When Ir5Ru in Cmmm, no. 65 is calculated with r2SCAN meta-GGA, the shear modulus G is 245 GPa and the E is 604 GPa. When SrGdBi in I4/mmm is calculated with GGA-PBEsol, the shear modulus G is 23 GPa and the E is 56 GPa. We ran r2SCAN meta-GGA on Fe6GeMn in Fm-3m, no. 225 and found that its shear modulus G is 58 GPa and its E is 151 GPa. When epsilon1-Cu3Ge in Pmmn is calculated with GGA-PBEsol, the shear modulus G is 52 GPa and the E is 139 GPa. We ran r2SCAN meta-GGA on Mg2TiO4 in P4322 and found that its shear modulus G is 79 GPa and its E is 203 GPa. We ran r2SCAN meta-GGA on AlGaSe4Zn in I-4, no. 82 and found that its shear modulus G is 28 GPa and its E is 69 GPa. When Ba8Nb7O24 in P3m1, no. 156 is calculated with r2SCAN meta-GGA, the shear modulus G is 58 GPa. We ran r2SCAN meta-GGA on MgO3Rh in P21/m, no. 11 and found that its shear modulus G is 41 GPa and its E is 116 GPa. We ran GGA-PBEsol on CoGe4Ni3 in Pm, no. 6 and found that its shear modulus G is 71 GPa and its E is 185 GPa. When CuNaS3Ti in Pnma, no. 62 is calculated with r2SCAN meta-GGA, the shear modulus G is 23 GPa and the E is 60 GPa. We ran r2SCAN meta-GGA on Be2La2O5 in C2/c, no. 15 and found that its shear modulus G is 82 GPa and its E is 210 GPa. When BeCe2Rh6 in Fm-3m, no. 225 is calculated with r2SCAN meta-GGA, the shear modulus G is 54 GPa and the E is 148 GPa. We ran r2SCAN meta-GGA on BeHg3Te4 in I-42m, no. 121 and found that its shear modulus G is 18 GPa and its E is 48 GPa. When Ba3Cr4O32P8Y in C2, no. 5 is calculated with r2SCAN+U, the shear modulus G is 43 GPa and the E is 107 GPa. When In32IrS31 in Cm, no. 8 is calculated with r2SCAN meta-GGA, the shear modulus G is 19 GPa and the E is 47 GPa. We ran r2SCAN meta-GGA on Na2OsO5 in Cc and found that its shear modulus G is 14 GPa and its E is 36 GPa.